We ran LDA on CoPt6Si (space group P4/mmm) and found that its density is 18.57 g/cm³, its mean distance to the nearest neighbour is 2.706 Å, its lattice constant a is 3.836 Å, its lattice constant c is 7.640 Å and its mean distance from the Pt site to its 12 nearest neighbours is 2.709 Å.

When barium hexafluorostannate (space group R-3) is calculated with PBE, the mean electronic relative permittivity is 1.896, the long-wavelength refractive index (mean over directions) is 1.377 and the birefringence (extraordinary less ordinary index) is 0.004.

In experiments on CaSi2 (R-3m), the formation enthalpy is -151 kJ/mol (C12, 298 K). When hR6-calcium disilicide is calculated with LAK, the formation energy is -0.3 eV/atom.

We ran TPSS on PtCoPAs (space group Pmm2) (remark: doubtful: it includes the strain energy of another functional's geometry) and found that its formation energy is -0.2 eV/atom.

We ran PBE on SnTi2BaO6 (space group Fm-3m) and found that its volume is 13 Å³/atom.

When NbLaC2 (space group R-3m) is calculated with PET-OMat-S (machine-learned potential), the elastic constant C44 is 116.2 GPa, the Poisson's ratio (Hill average) is 0.244, the longitudinal speed of sound in a polycrystal is 6.569 km/s, the transverse speed of sound in a polycrystal is 3.823 km/s and the elastic Debye temperature is 514.2 K.

When CoHfGe2Si2 (space group R3m) is calculated with MACE-MPA-0 (machine-learned potential), the bulk modulus is 119 GPa.

We ran revPBE on perovskite-type Rh3LaB (+2.25% [001] uniaxial strain) and found that its density of states within about 0.2 eV of the Fermi level is 0.790 states/eV per atom, its energy relative to the unstrained cell is 5.179 meV/atom and its uniaxial stress, positive in tension is 4.508 GPa.